Simulation summary

r2SCAN+rVV10 run on GeSiAsP (No. 156) finished: distance between the nearest silicon and phosphorus atoms = 2.31 angstrom, distance between the nearest germanium and silicon atoms = 2.38 angstrom, distance between the nearest germanium and arsenic atoms = 2.40 angstrom
r2SCAN meta-GGA run on ScMn₂Ga₄ (No. 139) finished: shortest Ga–Ga bond length = 2.57 angstrom, shortest Mn–Mn bond length = 2.60 angstrom, distance between the nearest scandium and gallium atoms = 2.76 angstrom
r2SCAN meta-GGA run on TaRhIrZn (No. 119) finished: distance between the nearest rhodium and zinc atoms = 2.69 angstrom, distance between the nearest tantalum and iridium atoms = 2.69 angstrom, distance between the nearest tantalum and rhodium atoms = 2.69 angstrom
r2SCAN+rVV10 run on K3YPu2Se6 (C2/m) finished: distance between the nearest yttrium and selenium atoms = 2.89 angstrom, distance between the nearest plutonium and selenium atoms = 2.94 angstrom, distance between the nearest potassium and selenium atoms = 3.27 angstrom